Calculated properties

When the Ge-Ge bond-breaking attack of HF$_2$⁻(aq) on the Ge(OH)F$_2$-GeH$_3$ cluster model of germanium (3 additional explicit water molecules, 1 M etchant, associative mechanism) is calculated with ωB97M-V/C-PCM//B3LYP-D4 (remark: this method missed its lab check), the fourth transition-state free energy with respect to infinitely separated reactants (2 hydrogen transfers, 25 °C) is 115.8 kJ/mol and the product-complex free energy at 25 °C, referenced to the free reactants is -20.0 kJ/mol. When the aqueous cleavage of the Zr-O bond of Zr(OH)3-OZr(OH)3 (a cluster model of ZrO2) by HO2⁻ (keeping its O-O bond) (3 further explicit waters, etchant at 1 mol/L, a path on which the metal first binds the new group) is calculated with PBE0-D3(BJ)/SMD//B3LYP-D4 (remark: this method missed its lab check; includes the metal's uptake of water; the metal may hold too few waters; forms with a further bridge, which can be much lower, were left out), the ΔG$_{TS4}$ relative to the sum of the isolated reactants (Zr-O scission, T = 25 °C) is -75.7 kJ/mol and the product-complex free energy at 25 °C, referenced to the free reactants is -87.2 kJ/mol. We ran PBE0-D3(BJ)/SMD//B3LYP-D4 on the aqueous cleavage of the Si-Sb bond of SiF3-SbH2 (a cluster model of antimony-doped silicon) by F⁻ (3 further explicit waters, etchant at 1 mol/L, associative path) (remark: this method missed its lab check) and found that its G$_{rel}$ of the 4th TS (H transfer, 25 °C, zero at separated reactants) is -4.0 kJ/mol and its product-complex free energy at 25 °C, referenced to the free reactants is -84.5 kJ/mol. When Si-O bond breaking by F⁻(aq) in SiO$_2$ modeled as a Si(OSiH$_3$)F$_2$-OSiH$_3$ cluster (2 additional explicit water molecules, 1 M etchant, associative mechanism) is calculated with ωB97M-V/SMD//B3LYP-D4 (remark: this method missed its lab check; in ωB97M-V/SMD it lies below a neighboring minimum, so is no barrier from that side), the ΔG$_{TS4}$ relative to the sum of the isolated reactants (Si-O scission, T = 25 °C) is 19.1 kJ/mol. When aqueous HF scission of the Si-O bond of Si(OH)$_2$-O within the cyclic cluster Si(OH)$_2$O(SiH$_2$O)$_3$, a SiO$_2$ model (3 additional explicit water molecules, 1 M etchant, associative mechanism) is calculated with PBE0-D3(BJ)/SMD//B3LYP-D4 (remark: this method missed its lab check), the ΔG$_{TS4}$ relative to the sum of the isolated reactants (Si-O scission, T = 25 °C) is 50.1 kJ/mol. When hydrolysis of the Si–O bond in the SiO$_2$ cluster model SiF$_3$-OSiH$_3$ by H2O in aqueous solution (model with 2 extra explicit waters, reacting associatively in pure water) is calculated with LC-ωPBE-D3(BJ)/SMD//B3LYP-D4 (remark: this method missed its lab check), the ΔG$_{TS4}$ relative to the sum of the isolated reactants (Si-O scission, T = 25 °C) is 37.0 kJ/mol and the product-complex free energy at 25 °C, referenced to the free reactants is 27.6 kJ/mol. When the aqueous cleavage of the Si-N bond of Si(OSiH3)2(NH2)-NHSiH3 (a cluster model of silicon oxynitride) by H2F3⁻ (3 further explicit waters, etchant at 1 mol/L, associative path) is calculated with r2SCAN-D4/SMD//B3LYP-D4 (remark: this method missed its lab check), the ΔG$_{TS4}$ relative to the sum of the isolated reactants (Si-N scission, T = 25 °C) is -44.5 kJ/mol and the product-complex free energy at 25 °C, referenced to the free reactants is -108.9 kJ/mol. When the aqueous cleavage of the Si-N bond of Si(CH3)2(NH2)-NHSiH3 (a cluster model of SiCN) by H2F3⁻ (3 further explicit waters, etchant at 1 mol/L, associative path) is calculated with PBE0-D3(BJ)/SMD//B3LYP-D4 (remark: this method missed its lab check; in ωB97M-V/SMD it lies below a neighboring minimum, so is no barrier from that side), the ΔG$_{TS4}$ relative to the sum of the isolated reactants (Si-N scission, T = 25 °C) is -3.7 kJ/mol.